{"formula": "diamond cubic silicon", "case": "substitutional sulfur dopant, in the q = +2 charge state", "xc": "HSE06", "remark": "from a small supercell, whose images affect the defect strongly", "onsite force constant Φ_ii of the sulfur atom along any direction [eV/Å²]": 7.4}
{"formula": "diamond (carbon)", "case": "substitutional sulfur dopant, charge state +1, 1 unpaired electron", "xc": "HSE06", "remark": "from a small supercell, whose images affect the defect strongly; the force constants are rough", "on-site spring constant k_min of sulfur in the most compliant direction [eV/Å²]": 37.4, "intermediate principal value of the onsite force-constant tensor Φ_ii of the sulfur atom [eV/Å²]": 52.7, "on-site spring constant k_max of sulfur in the direction of greatest stiffness [eV/Å²]": 52.7}
{"formula": "rutile germania", "case": "oxygen-site sulfur, charge-neutral", "xc": "HSE06", "on-site spring constant k_min of sulfur in the most compliant direction [eV/Å²]": 4.9, "intermediate principal value of the onsite force-constant tensor Φ_ii of the sulfur atom [eV/Å²]": 28.8, "on-site spring constant k_max of sulfur in the direction of greatest stiffness [eV/Å²]": 44.8}
{"formula": "beta-silicon nitride", "case": "nitrogen-site sulfur, site: N, Wyckoff 2c (3-fold axis), charge state: +1", "xc": "HSE06", "remark": "its small supercell probably lowers the symmetry", "on-site spring constant k_min of sulfur in the most compliant direction [eV/Å²]": 6.4, "intermediate principal value of the onsite force-constant tensor Φ_ii of the sulfur atom [eV/Å²]": 30.2, "on-site spring constant k_max of sulfur in the direction of greatest stiffness [eV/Å²]": 30.2}
{"formula": "cubic indium(III) oxide", "case": "oxygen-site sulfur, charge-neutral", "xc": "PBEsol", "on-site spring constant k_min of sulfur in the most compliant direction [eV/Å²]": 8.2, "intermediate principal value of the onsite force-constant tensor Φ_ii of the sulfur atom [eV/Å²]": 10.4, "on-site spring constant k_max of sulfur in the direction of greatest stiffness [eV/Å²]": 21.7}
{"formula": "beta-silicon carbide", "case": "carbon-site sulfur, in the q = +2 charge state", "xc": "PBEsol", "onsite force constant Φ_ii of the sulfur atom along any direction [eV/Å²]": 18.6}
{"formula": "indium gallium zinc oxide", "sg": "R3m, rhombohedral", "case": "oxygen-site sulfur, ordered cell, site: O (nearest neighbors 1 Ga, 3 Zn), charge state: 0", "xc": "r²SCAN", "on-site spring constant k_min of sulfur in the most compliant direction [eV/Å²]": 13.4, "intermediate principal value of the onsite force-constant tensor Φ_ii of the sulfur atom [eV/Å²]": 14.4, "on-site spring constant k_max of sulfur in the direction of greatest stiffness [eV/Å²]": 14.4}
{"formula": "zinc-blende boron phosphide", "case": "phosphorus-site sulfur, in the q = +1 charge state", "xc": "HSE06", "onsite force constant Φ_ii of the sulfur atom along any direction [eV/Å²]": 19.2}